DFT-r2SCAN predicts that hydrogen interstitial (H_i) in a-In-Ga-Zn-O with In:Ga:Zn = 5:1:3 (averaged over O sites with 1 Ga + 2 Zn neighbours) (remark: a learned potential made the glass; not checked against measurements) has a ΔE_site relative to the average oxygen site (charge +1) of -0.09 eV.

rev-vdW-DF2 predicts that the surface reaction HCOOH_ads → COOH_ads + H_ads on Ru(0001) with 9.8 × 10¹⁴ cm⁻² of preadsorbed CO (supercell area of 1.02 nm²) (remark: not checked against measurements) has a reaction energy for separately adsorbed reactants and products of -0.02 eV.

rev-vdW-DF2 predicts that SiClF3 adsorbed on Mo/Si-terminated tetragonal MoSi2(110) (remark: this method missed its lab check) has an E_ad (negative = bound) of -0.47 eV and a ΔE_form (ref. HF(g), SiH4(g), HCl(g), H2(g)) of -5.11 eV.

DFT-r2SCAN gives an O atom (bonded to 2 In and 1 Ga; 3.78 Å from the defect) at an O vacancy holding one H (charge +1; as H on metal; the missing O was bonded to 2 In and 1 Ga; nearest metals Ga at 1.9 Å, In at 2.2 Å, In at 2.4 Å, Ga at 3.0 Å and Ga at 3.4 Å) in In-Ga-O in the amorphous phase (In:Ga at. ratio 1:2) (remark: not checked against measurements; a learned potential made the glass; without the cell's charged background, about 0.2 eV higher per unit of positive charge; with the core hole its sign may differ) a ΔE_B(O 1s, initial state) with respect to the pristine-film O average of -0.43 eV and an initial-state oxygen 1s core-electron binding energy minus that of the same atom without the defect of -0.05 eV.